{"formula": "Co3Si2", "sg": "P-6m2, #187", "xc": "r2SCAN", "density of states within about 0.4 eV of the Fermi energy [states/eV per atom]": 0.743, "degree of spin polarisation around EF [%]": -37.39, "highest spin moment of any atom [μB]": 1.093}
{"formula": "Sr2Mg4Sn3Ge", "sg": "C222, #21", "xc": "r2SCAN", "density of states within about 0.4 eV of the Fermi energy [states/eV per atom]": 0.231}
{"formula": "Pd3Nb6S16Br2", "sg": "Cm, #8", "case": "two dopants in close proximity", "xc": "rVV10", "density of states within about 0.4 eV of the Fermi energy [states/eV per atom]": 0.244}
{"formula": "Ru2Cl5I", "sg": "Amm2", "xc": "optB86b-vdW", "density of states within about 0.4 eV of the Fermi energy [states/eV per atom]": 0.716}